Computed values

amorphous SiO2 with 4.1 OH per nm², reaction O-H* + (O)2SiHCl* → (O)3SiH* + HCl (later ligand exchange; following O-H* + SiHCl3 → O-SiHCl2* + HCl and then O-H* + O-SiHCl2* → (O)2SiHCl* + HCl; the grafted Si is bonded to two O of the surface), 1.45 nm² cell | HSE06-D3(BJ)//r2SCAN+rVV10 (remark: r2SCAN+rVV10 missed its lab check on barriers; may be largely strain; one patch of a glass that a learned potential made) | barrier height 2.24 eV | reverse reaction barrier relative to the adsorbed product state 0.45 eV
clean TiN(100), reaction [C2H5O]* + HfCl4 → Cl* + [C2H5O]HfCl3 at a full inhibitor layer of ethanol (bound by EtOH → C2H5O* + ½ H2; 6.7 per nm²), 1.78 nm² cell, gas at 10 Pa | transition-state theory on optB88-vdW//r2SCAN+rVV10 (remark: not checked against measurements; from a constrained structure, not a true saddle; the constraint may raise the top; with estimated vibrations) | decadic logarithm of the rate coefficient in s⁻¹ for reaction out of the adsorbed state at 250 °C -5.5
gas-phase reaction Sn(CF3)4 → Sn(CF3)3 + CF3 | PBE0-D3(BJ) | bond dissociation enthalpy (BDE) at 298 K 238.9 kJ/mol | reaction entropy at 298 K and 1 bar 194 J/(mol K)
bare monoclinic HfO2(-111), reaction Hf* + Hdmae(g) → Hf(dmae)* + H* (on O) (dmae = 2-dimethylaminoethoxide) at a top Hf atom (originally bonded to 6 O), 1.31 nm² cell | rev-vdW-DF2//r2SCAN+rVV10 (remark: not checked against measurements) | ligand uptake energy (negative = exothermic) -2.41 eV